When the aqueous species Cu(C4H4O4)(H2O)⁻ (distorted T-shaped, singlet, ligand bound by 2 carboxyl O; ligand, in any protonation state: succinate) is calculated with B3LYP-D4/C-PCM with no outer waters, the highest harmonic wavenumber is 3822 cm-1.
When [Ce(C10H12N2O8)(OH)]²⁻(aq) (roughly pentagonal bipyramidal, doublet, ligand bound by 2 amine N and 4 carboxyl O; ligand, in any protonation state: ethylenediaminetetraacetate) is calculated with B3LYP-D4/C-PCM with no outer waters, the highest harmonic wavenumber is 3831 cm-1.
We ran B3LYP-D4/C-PCM with no outer waters on [Ge(C6H5O3)(OH)5]²⁻(aq) (octahedral, singlet, ligand bound by 1 phenolic O; ligand, in any protonation state: maltolate) and found that its highest harmonic wavenumber is 3812 cm-1.
We ran B3LYP-D4/C-PCM with no outer waters on [Cu(C6H8N3O2)(H2O)4]⁺(aq) (octahedral, doublet, ligand bound by 1 amine N and 1 ring N, protonated at ring N; ligand, in any protonation state: L-histidinate) and found that its highest harmonic wavenumber is 3843 cm-1.
When [Ba(C5H7O2)(OH)(H2O)7] dissolved in water (distorted bicapped square antiprismatic, singlet, ligand bound by 2 carbonyl O; ligand, in any protonation state: acetylacetonate) is calculated with B3LYP-D4/C-PCM with no outer waters, the highest harmonic wavenumber is 3828 cm-1.
When [MoO(C3H2O4)(H2O)3] dissolved in water (distorted octahedral, singlet, ligand bound by 2 carboxyl O; ligand, in any protonation state: malonate) is calculated with B3LYP-D4/C-PCM with no outer waters, the highest harmonic wavenumber is 3830 cm-1.
We ran B3LYP-D4/C-PCM with no outer waters on aqueous [Co(HSO4)(H2O)5]²⁺ (octahedral, singlet, ligand bound by 1 sulfuryl O, protonated at sulfuryl O; ligand, in any protonation state: sulfate) and found that its highest harmonic wavenumber is 3750 cm-1.
We ran B3LYP-D4/C-PCM with no outer waters on the aqueous species Sn(C3H2O4)(OH)3(H2O)⁻ (distorted octahedral, singlet, ligand bound by 2 carboxyl O; ligand, in any protonation state: malonate) and found that its highest harmonic wavenumber is 3806 cm-1.
We ran B3LYP-D4/C-PCM with no outer waters on the aqueous species Hf(C6H4O2)2(OH)(H2O)2⁻ (pentagonal bipyramidal, singlet, ligand bound by 4 phenolic O; ligand, in any protonation state: catecholate) and found that its highest harmonic wavenumber is 3829 cm-1.
When [WOF5]²⁻(aq) (octahedral, doublet) is calculated with B3LYP-D4/C-PCM with no outer waters, the highest harmonic wavenumber is 924 cm-1.
We ran B3LYP-D4/C-PCM with no outer waters on aqueous [Sr(C6H5O2)(H2O)7]⁺ (square antiprismatic, singlet, ligand bound by 1 phenolic O, protonated at phenolic O; ligand, in any protonation state: catecholate) and found that its highest harmonic wavenumber is 3847 cm-1.
When [Ti(H2PO4)(H3PO4)(OH)(H2O)3]²⁺ in aqueous solution (octahedral, singlet, ligand bound by 2 phosphoryl O, protonated at phosphoryl O ×5; ligand, in any protonation state: phosphate) is calculated with B3LYP-D4/C-PCM with no outer waters, the highest harmonic wavenumber is 3800 cm-1.
When [Ce(H2NSO3)(H2O)8]²⁺ in aqueous solution (tricapped trigonal prismatic, doublet, ligand bound by 1 sulfuryl O; ligand, in any protonation state: sulfamate) is calculated with B3LYP-D4/C-PCM with no outer waters, the highest harmonic wavenumber is 3842 cm-1.
When [Ag(C2H8N2)2]⁺(aq) (roughly tetrahedral, singlet, ligand bound by 4 amine N; ligand, in any protonation state: ethylenediamine) is calculated with B3LYP-D4/C-PCM with no outer waters, the highest harmonic wavenumber is 3575 cm-1.
When aqueous [Ir(C5H7O2)(H2O)4]²⁺ (octahedral, singlet, ligand bound by 2 carbonyl O; ligand, in any protonation state: acetylacetonate) is calculated with B3LYP-D4/C-PCM with no outer waters, the highest harmonic wavenumber is 3767 cm-1.
We ran B3LYP-D4/C-PCM with no outer waters on aqueous [TiO(C2H4NO2)2(OH)2]²⁻ (distorted octahedral, singlet, ligand bound by 2 amine N and 1 carboxyl O; ligand, in any protonation state: glycinate) and found that its highest harmonic wavenumber is 3823 cm-1.
We ran B3LYP-D4/C-PCM with no outer waters on aqueous [Ce(CHO2)(H2O)7]²⁺ (dodecahedral, doublet, ligand bound by 1 carboxyl O; ligand, in any protonation state: formate) and found that its highest harmonic wavenumber is 3840 cm-1.
We ran B3LYP-D4/C-PCM with no outer waters on aqueous [Ce(C4H5O6)(H2O)6]²⁺ (square antiprismatic, doublet, ligand bound by 1 alcohol OH and 1 carboxyl O, protonated at alcohol O, carboxyl O and coordinated alcohol O; ligand, in any protonation state: L-tartrate) and found that its highest harmonic wavenumber is 3838 cm-1.
We ran B3LYP-D4/C-PCM with no outer waters on [MoO(H3SiO4)(OH)2(H2O)2] dissolved in water (distorted octahedral, doublet, ligand bound by 1 O, protonated at O ×3; ligand, in any protonation state: silicate) and found that its highest harmonic wavenumber is 3833 cm-1.
When the aqueous species Pb(C2H5O7P2)(H2O)3⁻ (roughly square pyramidal, singlet, ligand bound by 2 phosphoryl O, protonated at alcohol O and phosphoryl O; ligand, in any protonation state: 1-hydroxyethane-1,1-diphosphonate) is calculated with B3LYP-D4/C-PCM with no outer waters, the highest harmonic wavenumber is 3816 cm-1.
We ran B3LYP-D4/C-PCM with no outer waters on [Cr(C2H3N3)2(H2O)4]³⁺ dissolved in water (octahedral, quartet, ligand bound by 2 ring N, protonated at ring N ×2; ligand, in any protonation state: 1,2,4-triazole) and found that its highest harmonic wavenumber is 3787 cm-1.
When [Co(C8H4O4)(H2O)5] dissolved in water (octahedral, quartet, ligand bound by 1 carboxyl O; ligand, in any protonation state: phthalate) is calculated with B3LYP-D4/C-PCM with no outer waters, the highest harmonic wavenumber is 3829 cm-1.